* the reaction CO* → C* + O* on Mo(110) precovered with 10.7 F per nm², 1.12 nm² cell: rev-vdW-DF2 (remark: this method missed its lab check on clean surfaces' barriers; the layer has a lower arrangement that the search missed) reverse reaction barrier with respect to separately adsorbed products 2.90 eV, ETS(covered) − ETS(clean), both relative to the gas phase 0.68 eV
* Rh(CH2CHCH2)3 adsorbed on Rh(211) precovered with 7.9 O per nm², 1.78 nm² cell: rev-vdW-DF2 q_Bader(ads) 0.34 e, adsorption-induced work function change -0.64 eV, highest harmonic vibrational frequency of the adsorbate 3104 cm^-1
* wurtzite GaN with Ca on 16.7% of the cation sites and Si on 16.7% of the cation sites, (0001) film at 0% biaxial strain, one quasi-random Ga32Ca8Si8N48 cell, single domain: GGA-PBEsol (remark: the same calculation in r2SCAN+rVV10 missed its lab check) d33,f along the film normal 2.80 pm/V
* an extra Pt atom in amorphous Ni55W45, relaxed from the largest voids, mean over sites: RPBE on r2SCAN geometries (remark: the same calculation in r2SCAN missed its lab check; a learned potential made the glass; other atoms move most in some hops; single hops understate the barrier to diffusion) lowest single-hop migration barrier 2.03 eV
* first intermediate in the aqueous cleavage of the Si-Si bond of SiH(OH)-Si on an edge of a ten-atom cage cut from silicon and capped with H, as on a (100) face (a cluster model of silicon) by F⁻ with NH4⁺, 3 further explicit waters, etchant at 1 mol/L, its parts already together, associative path; at this point: adduct: B3LYP-D4/C-PCM silicon–silicon separation along the bond to the leaving group 2.358 Å, Si–F distance to the incoming group 1.910 Å, angle between the newly bound group and the leaving group at the reaction center 88 °
* θ-alumina (space group C2/m), substitutional gallium on the aluminum site paired with an aluminum monovacancy, charge -2, spin 1/2, on the Al site with 4 O at a mean 1.77 Å and the Al site with 4 O at a mean 1.77 Å, about C1 symmetry, nucleus: O with 4 Al at 1.80 to 2.07 Å, 2.62 Å from the atom with the most spin: r2SCAN on HSE06 geometries eQV_zz/h at the ¹⁷O nucleus -0.89 MHz, site spin magnetisation (Voronoi-cell integration) 0.036 electrons
* amorphous InGaZnO4 of low density (5.24 g/cm³), In atom (neighbours O at 2.08, 2.12 and 2.14 Å; nearest metal Zn at 3.08 Å; 2.92 Å from the defect) with the most spin in its sphere at an O vacancy holding one H (charge 0; as H on metal; the missing O was bonded to 2 Ga and 1 Zn; nearest metals Ga at 1.8 Å, Ga at 1.8 Å, In at 3.0 Å, Zn at 3.1 Å and Zn at 4.0 Å): HSE06 on r2SCAN geometries (remark: a learned potential made the glass; this form is never the stable one in HSE06) integrated s spin density within the atom's PAW sphere 0.257 electrons, p-orbital spin population in the atom's PAW sphere 0.104 electrons, atomic d spin population ρd within the PAW radius -0.002 electrons
* non-crystalline Ta3N5, reaction Ta-N + H2 → Ta-H + H-N of one molecule with one Ta-N bond, one representative bond of length 2.15 Å between the attacked Ta (bound to 6 N) and the departing N (bound to 4 Ta, at 77°, 103° and 163° to the bond): r2SCAN on r2SCAN+rVV10 geometries (remark: the same calculation in r2SCAN+rVV10 missed its lab check on reaction energies; a learned potential made the glass; the search is unsure in glasses with a metal; the attacked bond doesn't fully break) energy of the product minus that of the free molecule plus the empty glass 0.80 eV